r2SCAN+rVV10 predicts that the cubic N₄OSr₈(210) surface (space group F4̄3m, cubic) has a surface energy γ of 0.65 J/m2. r2SCAN predicts that the trigonal AuCu₁₇Ga₉In₉O₃₆(101̄0) surface (space group P3m1, trigonal) has a surface energy γ of 0.67 J/m2.